Calculated properties

gas-phase reaction Ba(OH)2 → Ba(OH) + OH by CCSD(T)//PBE0-D3(BJ) (remark: not checked against measurements) => reaction enthalpy for bond cleavage at 298 K 435.2 kJ mol⁻¹
gas-phase reaction SiF3I → SiF3 + I by CCSD(T)//PBE0-D3(BJ) => reaction enthalpy for bond cleavage at 298 K 328.5 kJ mol⁻¹
gas-phase reaction NiCl2(NHMe2) → NiCl2 + HNMe2 by PBE0-D3(BJ) (remark: this method missed its lab check) => reaction enthalpy for bond cleavage at 298 K 137.3 kJ mol⁻¹, ΔS of reaction at T = 298 K and p = 1 bar 141 J/(mol K)
gas-phase reaction Ta(NEt)(NH2)3 → Ta(NEt)(NH2)2 + NH2 by r2SCAN-D4//PBE0-D3(BJ) (remark: not checked against measurements) => reaction enthalpy for bond cleavage at 298 K 410.2 kJ mol⁻¹
gas-phase reaction SbMe2 → SbMe + Me by CCSD(T)//PBE0-D3(BJ) => reaction enthalpy for bond cleavage at 298 K 219.4 kJ mol⁻¹
gas-phase reaction HfF4 → HfF3 + F by r2SCAN-D4//PBE0-D3(BJ) (remark: not checked against measurements) => reaction enthalpy for bond cleavage at 298 K 662.4 kJ mol⁻¹
the gas-phase reaction Ti(nPr)4 → Ti(nPr)3 + nPr by ωB97M(2)//PBE0-D3(BJ) => reaction enthalpy for bond cleavage at 298 K 255.5 kJ mol⁻¹
gas-phase reaction SiCl4(NCMe) → SiCl4 + MeCN, NCMe: acetonitrile by CCSD(T)//PBE0-D3(BJ) (remark: not checked against measurements; a ligand is only loosely held) => reaction enthalpy for bond cleavage at 298 K 6.3 kJ mol⁻¹
the gas-phase reaction NbCl2 → NbCl + Cl by CCSD(T)//PBE0-D3(BJ) (remark: not checked against measurements) => reaction enthalpy for bond cleavage at 298 K 498.1 kJ mol⁻¹
gas-phase reaction SiF4(OMe2) → SiF4 + Me2O by r2SCAN-D4//PBE0-D3(BJ) (remark: not checked against measurements; a ligand is only loosely held) => reaction enthalpy for bond cleavage at 298 K 21.6 kJ mol⁻¹
gas-phase reaction Fe(PF3)3 → Fe(PF3)2 + PF3 by CCSD(T)//PBE0-D3(BJ) (remark: the program warned about an electronic state) => reaction enthalpy for bond cleavage at 298 K 168.6 kJ mol⁻¹
the gas-phase reaction Al(vinyl)Cl2 → AlCl2 + vinyl by ωB97M(2)//PBE0-D3(BJ) (remark: not checked against measurements) => reaction enthalpy for bond cleavage at 298 K 387.8 kJ mol⁻¹
gas-phase reaction HfF2(OH)2 → HfF2(OH) + OH by ωB97M-V//PBE0-D3(BJ) (remark: not checked against measurements) => reaction enthalpy for bond cleavage at 298 K 550.8 kJ mol⁻¹, ΔG (298 K, 1 bar) 508 kJ mol⁻¹, ΔG (500 K, 1 bar) 479 kJ mol⁻¹, ΔG (700 K, 1 bar) 452 kJ mol⁻¹
gas-phase reaction GaCl2(StBu) → GaCl2 + StBu by ωB97M-V//PBE0-D3(BJ) (remark: not checked against measurements) => reaction enthalpy for bond cleavage at 298 K 322.1 kJ mol⁻¹, ΔG (298 K, 1 bar) 267 kJ mol⁻¹, ΔG (500 K, 1 bar) 228 kJ mol⁻¹, ΔG (700 K, 1 bar) 188 kJ mol⁻¹
gas-phase reaction W(CO)4 → W(CO)3 + CO by ωB97M(2)//PBE0-D3(BJ) (remark: this method missed its lab check) => reaction enthalpy for bond cleavage at 298 K 184.6 kJ mol⁻¹
gas-phase reaction LaCl3(CO) → LaCl3 + CO by ωB97M(2)//PBE0-D3(BJ) (remark: not checked against measurements) => reaction enthalpy for bond cleavage at 298 K 46.4 kJ mol⁻¹
the gas-phase reaction SiCl3(OPh) → SiCl3 + OPh by CCSD(T)//PBE0-D3(BJ) (remark: not checked against measurements) => reaction enthalpy for bond cleavage at 298 K 415.5 kJ mol⁻¹
gas-phase reaction Co(CO)2(NO)(py) → Co(CO)(NO)(py) + CO, py: pyridine by ωB97M(2)//PBE0-D3(BJ) (remark: this method missed its lab check; the functionals disagree widely) => reaction enthalpy for bond cleavage at 298 K 184.3 kJ mol⁻¹
gas-phase reaction Hf(NH2)3(NMe2) → Hf(NH2)3 + NMe2 by PBE0-D3(BJ) (remark: not checked against measurements; a structure keeps a stray imaginary mode) => reaction enthalpy for bond cleavage at 298 K 368.1 kJ mol⁻¹, ΔS of reaction at T = 298 K and p = 1 bar 178 J/(mol K)
the gas-phase reaction AlMe2Br → AlMeBr + Me by CCSD(T)//PBE0-D3(BJ) (remark: not checked against measurements) => reaction enthalpy for bond cleavage at 298 K 342.9 kJ mol⁻¹
gas-phase reaction SnH3(OMe) → SnH2(OMe) + H by PBE0-D3(BJ) => reaction enthalpy for bond cleavage at 298 K 296.7 kJ mol⁻¹, ΔS of reaction at T = 298 K and p = 1 bar 121 J/(mol K)
the gas-phase reaction W(iPr)F5 → WF5 + iPr by ωB97M-V//PBE0-D3(BJ) => reaction enthalpy for bond cleavage at 298 K 174.7 kJ mol⁻¹, ΔG (298 K, 1 bar) 112 kJ mol⁻¹, ΔG (500 K, 1 bar) 70 kJ mol⁻¹, ΔG (700 K, 1 bar) 28 kJ mol⁻¹
gas-phase reaction Sc(OiPr)3 → Sc(OiPr)2 + OiPr by ωB97M(2)//PBE0-D3(BJ) (remark: not checked against measurements) => reaction enthalpy for bond cleavage at 298 K 475.7 kJ mol⁻¹
gas-phase reaction AsF2 → AsF + F by ωB97M(2)//PBE0-D3(BJ) => reaction enthalpy for bond cleavage at 298 K 445.0 kJ mol⁻¹